formula & system & functional & remark & distance between the attacked Ga and the leaving O [Å] & Ga–N_mol distance at the attacked Ga [Å] & N(molecule)–H(transferred) distance [Å] & separation between the departing oxygen and the hydrogen being transferred [Å] \\
\hline
amorphous Ga2O3 & reaction Ga-O + NH3 → Ga-NH2 + H-O of one molecule with one Ga-O bond, at one 2.01 Å bond picked as typical, with the attacked Ga bonded to 6 O, and the leaving O to 3 Ga at angles of 112° and 136° to the bond, with the molecule beside it, before it reacts & r2SCAN+rVV10 & a learned potential made the glass; other bonds change too & 2.07 & 1.96 & 1.02 & 2.47 \\